Calculated properties

## thermal ALD of RhSi on Si-terminated MnP-type RhSi(011) (axes b < a < c) from [RhCl(CO)2]2, then SiH4, then H2, doses: 10 Pa for 2 s then 100 Pa for 10 s then 100 Pa for 10 s, with 5 s purges
a mean-field microkinetic model on optB88-vdW//rev-vdW-DF2 (worse than guessing on published processes) results
remark: this model missed its lab check; growth from the precursor alone may be false; the model has no sink for the precursor's carbon, so any that stays limits growth; some by-products' volatility is assumed; saturation is unsure, as dense layers rebuild the surface; unlimited, CVD-like growth from an endless supply of gas; the amount may depend on the film's assumed reach
net Rh growth per cycle (400 °C): 42 atoms/nm²
net Si growth per cycle (400 °C): 56 atoms/nm²

## Rh thermal ALD on Rh(111) with Rh(CH2CHCH2)(CO)2 as the precursor and N2O as the co-reactant, doses: 10 Pa for 2 s then 100 Pa for 10 s, with 5 s purges
a mean-field microkinetic model on r²SCAN+rVV10//rev-vdW-DF2 (worse than guessing on published processes) results
remark: this model missed its lab check; the model has no sink for the precursor's carbon, so any that stays limits growth; the slab's lower magnetic state isn't used; no growth of Rh, with solid C favoured; that may be false, as this functional puts deposition too far uphill; not yet steady
net Rh growth per cycle (200 °C): 0.063 atoms/nm²